HSE06 on r2SCAN geometries predicts that a Zn atom (bonded to 4 O; 3.72 Å from the defect) at interstitial H (charge -1; as H on metal; nearest metals Zn at 1.6 Å, Zn at 1.9 Å, In at 2.2 Å, Zn at 3.0 Å and Zn at 3.1 Å) in amorphous oxide of In and Zn in the atomic ratio 1:3 (remark: such values missed their lab check; a learned potential made the glass; usually not the lowest form at this charge) has a quadrupole coupling C_Q of ⁶⁷Zn of 24.7 MHz.
LAK on r2SCAN geometries predicts that a Zn atom (bonded to 4 O; 3.54 Å from the defect) at an O vacancy (charge 0; the missing O was bonded to 1 Ga and 3 Zn; nearest metals Zn at 1.7 Å, Zn at 1.8 Å, Zn at 1.9 Å, Ga at 3.0 Å and Zn at 3.2 Å) in amorphous oxide of Ga and Zn in the atomic ratio 1:2 (remark: such values missed their lab check; a learned potential made the glass; includes a lasting rearrangement of the glass) has a quadrupole coupling C_Q of ⁶⁷Zn of -41.4 MHz.
HSE06 on r2SCAN geometries gives a Zn atom (bonded to 4 O; 3.48 Å from the defect) at an O vacancy (charge 0; the missing O was bonded to 2 Ga and 1 Zn; nearest metals Ga at 1.3 Å, Zn at 1.8 Å, Ga at 2.4 Å, Ga at 2.9 Å and Zn at 3.5 Å) in amorphous oxide of Ga and Zn in the atomic ratio 5:1 (remark: such values missed their lab check; a learned potential made the glass) a quadrupole coupling C_Q of ⁶⁷Zn of 16.9 MHz.
HSE06 on r2SCAN geometries gives a Zn atom (bonded to 5 O at 1.93 to 2.31 Å) in amorphous oxide of In and Zn in the atomic ratio 1:2 (defect-free, quenched sample 4) (remark: such values missed their lab check; a learned potential made the glass) a quadrupole coupling C_Q of ⁶⁷Zn of -17.5 MHz.